DFT results

With revPBE, we obtain for Ni5CuSb2 (space group No. 38) a volume of 13.8 Å³ per atom.
Calculations on zinc-blende SiGe (space group F-43m) with DFT (LDA) yield an energy relative to the I-4m2 structure of -279.8 meV/atom.
Calculations on ordered Ge0.75Si0.25 (space group No. 166) (sheared by +3% between the [11-20] and [1-100] axes) with PET-OMat-S (machine-learned potential) yield an energy relative to the unstrained cell of 3.283 meV/atom and a shear stress of 1.510 GPa.
Calculations on AgBr (silver bromide) (space group No. 216) with DFT-PBEsol yield a bulk modulus of 37 GPa. Measurements on AgBr (Fm-3m) find a bulk modulus of 40.6 GPa.
Calculations on Mg2TiO4 (magnesium orthotitanate) (space group No. 227) (at the lattice parameters of Mg2SiO4) with PBE0 yield a theoretical band gap of 7.28 eV.
Calculations on anatase (titanium dioxide) (sheared by +3% between the [110] and [001] axes) with Buckingham (force field) yield an energy relative to the unstrained cell of 0.809 meV/atom and a shear stress of 0.769 GPa.
Calculations on InYAl4N6 (space group No. 8) with MACE-MPA-0 (machine-learned potential) yield a lowest optical phonon at the zone centre (negative if imaginary) of 86.59 cm⁻¹.
With PET-MAD-S 1.6+D3(BJ) (machine-learned potential), we obtain for ordered In0.2Ga0.4Al0.4Sb (space group No. 8) a formation energy of -0.21 eV per atom.